Relaxed structures from a DFT study of these cases:
- tetrakis(dimethylamido)hafnium adsorbed on bare TiC(100)
- the reaction Hf(NMe2)4 → Hf(NMe2)3* + NMe2* (Hf(NMe2)4 = tetrakis(dimethylamido)hafnium) on bare TiC(100)
- the reaction Hf(NMe2)4 → C8H23HfN4* + H* (by C-H scission; Hf(NMe2)4 = tetrakis(dimethylamido)hafnium) on bare TiC(100)

They can include metastable forms and reference structures, such as a clean host or a free molecule. Learned potentials proposed many of the starting structures, and made any amorphous part.

A slab (C60H24HfN4Ti52), relaxed in r2SCAN+rVV10 with the first 52 atoms held:
141
Lattice="11.0156 0 0 0 11.0156 0 0 0 30" pbc="T T F"
C 0 0 6
Ti 2.118 0.424 6
C 4.237 0.847 6
Ti 6.355 1.271 6
C 8.474 1.695 6
Ti 10.592 2.118 6
C 1.695 2.542 6
Ti 3.813 2.966 6
C 5.932 3.389 6
Ti 8.05 3.813 6
C 10.168 4.237 6
Ti 1.271 4.66 6
C 3.389 5.084 6
Ti 5.508 5.508 6
C 7.626 5.932 6
Ti 9.745 6.355 6
C 0.847 6.779 6
Ti 2.966 7.203 6
C 5.084 7.626 6
Ti 7.203 8.05 6
C 9.321 8.474 6
Ti 0.424 8.897 6
C 2.542 9.321 6
Ti 4.66 9.745 6
C 6.779 10.168 6
Ti 8.897 10.592 6
Ti 0 0 8.16
C 2.118 0.424 8.16
Ti 4.237 0.847 8.16
C 6.355 1.271 8.16
Ti 8.474 1.695 8.16
C 10.592 2.118 8.16
Ti 1.695 2.542 8.16
C 3.813 2.966 8.16
Ti 5.932 3.389 8.16
C 8.05 3.813 8.16
Ti 10.168 4.237 8.16
C 1.271 4.66 8.16
Ti 3.389 5.084 8.16
C 5.508 5.508 8.16
Ti 7.626 5.932 8.16
C 9.745 6.355 8.16
Ti 0.847 6.779 8.16
C 2.966 7.203 8.16
Ti 5.084 7.626 8.16
C 7.203 8.05 8.16
Ti 9.321 8.474 8.16
C 0.424 8.897 8.16
Ti 2.542 9.321 8.16
C 4.66 9.745 8.16
Ti 6.779 10.168 8.16
C 8.897 10.592 8.16
C 11.013 0.001 10.315
Ti 2.112 0.434 10.28
C 4.234 0.853 10.311
Ti 6.356 1.274 10.287
C 8.472 1.698 10.315
Ti 10.589 2.119 10.286
C 1.692 2.538 10.315
Ti 3.812 2.956 10.278
C 5.933 3.386 10.31
Ti 8.053 3.807 10.283
C 10.165 4.233 10.312
Ti 1.27 4.656 10.292
C 3.388 5.091 10.321
Ti 5.51 5.515 10.307
C 7.627 5.944 10.334
Ti 9.733 6.362 10.298
C 0.862 6.78 10.335
Ti 2.985 7.205 10.289
Ti 7.212 8.063 10.299
C 9.308 8.472 10.337
Ti 0.422 8.896 10.297
C 2.542 9.313 10.321
Ti 4.67 9.741 10.312
C 6.781 10.162 10.337
Ti 8.89 10.581 10.313
C 5.084 7.629 10.352
Ti 11.01 0.015 12.378
Ti 4.228 0.859 12.374
Ti 8.479 1.705 12.383
Ti 1.682 2.539 12.39
Ti 5.934 3.385 12.373
Ti 10.166 4.228 12.38
Ti 3.39 5.007 12.368
Ti 7.626 5.892 12.391
Ti 0.804 6.75 12.38
Ti 2.517 9.389 12.366
Ti 6.758 10.249 12.446
C 2.111 0.427 12.502
C 6.343 1.286 12.486
C 10.589 2.116 12.503
C 3.806 2.963 12.503
C 8.047 3.815 12.505
C 1.262 4.644 12.496
C 5.519 5.481 12.475
C 9.763 6.327 12.485
Ti 5.09 7.633 12.473
Ti 9.389 8.48 12.475
C 0.426 8.899 12.491
C 4.642 9.777 12.491
C 8.91 10.615 12.508
C 2.964 7.189 12.742
C 7.192 8.047 12.712
N 3.573 7.304 14.109
H 4.147 5.279 14.437
H 3.126 9.35 14.525
Hf 7.434 8.468 14.829
H 8.429 0.817 14.89
C 3.547 6.068 14.912
C 2.957 8.347 14.942
N 9.506 8.409 14.933
H 7.404 5.39 15.012
H 9.821 10.493 15.04
H 2.519 5.731 15.092
H 0.12 7.067 15.1
H 1.888 8.162 15.065
N 6.861 10.436 15.063
H 4.825 0.024 15.161
H 6.835 1.522 15.185
H 9.56 6.307 15.182
H 0.265 9.526 15.182
C 7.491 0.681 15.432
C 10.11 7.198 15.48
C 10.222 9.573 15.461
H 5.119 9.358 15.551
C 5.535 10.366 15.662
H 4.046 6.256 15.864
H 3.424 8.35 15.931
C 6.987 5.631 15.997
H 6.048 5.062 16.076
N 6.781 7.054 16.164
H 7.709 0.712 16.509
H 10.163 7.245 16.577
H 10.156 9.622 16.559
H 5.557 10.613 16.734
H 7.682 5.232 16.752
C 6.249 7.36 17.474
H 5.255 6.913 17.638
H 6.15 8.44 17.619
H 6.902 6.98 18.274
